{"formula": "Mo3WO12", "sg": "Cm", "xc": "DFT (r2SCAN)", "remark": "doubtful: the cell and its end members may not have kept one structure", "energy of mixing from WO3 and MoO3 in the P-421m structure [meV/atom]": 1.980}
{"formula": "ordered Mo0.5W0.5O3", "sg": "No. 35", "xc": "hybrid DFT (HSE06)", "remark": "doubtful: the cell and its end members may not have kept one structure", "energy of mixing from WO3 and MoO3 in the P-421m structure [meV/atom]": 4.628}